Simulation summary

| compound | symmetry | system | method | remark | result |
|---|---|---|---|---|---|
| LaY3O6 | Ia-3 | - | r2SCAN | - | BTE-calculated LTC along the a axis at 300 K using r2SCAN 7.07 W/m·K; lattice thermal cond. κ_latt ∥ b (T = 300 K, r2SCAN, Boltzmann eq.) 7.07 W/m·K; c-axis lattice thermal conductivity at 300 K from the Boltzmann transport equation with r2SCAN 7.07 W/m·K; MFP below which phonons contribute 50% of κ_lat at 300 K (r²SCAN, BTE) 86.8 nm; direction-averaged phonon thermal conductivity of the isotopically pure crystal at 300 K from the Boltzmann transport equation with r2SCAN 7.10 W/m·K; four-phonon (4ph) share of scattering among the phonons responsible for heat transport at 300 K from the Peierls–Boltzmann equation in r2SCAN 2.3 % |
| PrGa4 | Imma | - | r2SCAN | 4f moments left out | magnetization M 0.0 μ_B/atom |
| Sc5SbTe4 | I4/m | - | r2SCAN | - | formation energy from the elements -1.3 eV per atom |
| Zr5Si3B | P63/mcm | (11-20) surface | r2SCAN | - | work function Φ 4.2 eV |
| Li4Ti5O12 | C2/c | - | r2SCAN+U | - | magnetization M 0.0 μ_B/atom |
| Gd3As2Te | C2/m | temperature: 300, mass of: As, mass: 127.6 | Boltzmann equation in r2SCAN, with As's mass set to 127.6 | without scattering by electrons or spins; metallic, and in good metals electrons carry most of the heat; the lattice part leaves out scattering by electrons, so may be too high | orientation-averaged phonon thermal conductivity at 300 K from the Boltzmann transport equation using r²SCAN and a modified mass for one element 10.21 W/m·K; phonon thermal conductivity κ_ph in the highest-κ direction at 300 K, from the Boltzmann equation with r2SCAN and a modified mass for one element 11.10 W/m·K; minimum over directions of the lattice thermal conductivity κ_l at 300 K from r2SCAN Boltzmann transport with mass substitution on one element 9.42 W/m·K; κ_lat anisotropy ratio (max/min) at 300 K from the r2SCAN phonon BTE with mass substitution on a single element 1.18; mean phonon thermal conductivity of the isotopically pure crystal at 300 K from the Boltzmann transport equation in r2SCAN, with the mass of one element altered 10.49 W/m·K; a-axis lattice thermal conductivity κ_lat at 300 K with mass substitution on one element (r2SCAN, phonon BTE) 10.88 W/m·K |
| SrBiBS4 | C2/m, monoclinic | - | r2SCAN+rVV10 | - | density ρ 4.48 g/cm^3; energy above the convex hull of competing phases 18 meV/atom; E_coh 4.35 eV per atom |
| TbOsB2 | Pnma, orthorhombic | - | r2SCAN | - | shear modulus of elasticity 135 GPa; Young's modulus (Y) 335 GPa |
| Sc3IrSi3 | Pnma, orthorhombic | - | r2SCAN | - | formation energy from the elements -1.0 eV per atom |
| FePd4 | I4/m, tetragonal | - | r2SCAN | - | compression modulus 184 GPa |
| Li2TiSiO5 (lithium titanium silicate) | Pnma, orthorhombic | - | HSE06 | - | computed minimum direct band gap 5.53 eV |
| Li10BaMg2 | Fmmm, orthorhombic | - | r2SCAN | - | shear modulus of elasticity 7 GPa; Young's modulus (Y) 17 GPa |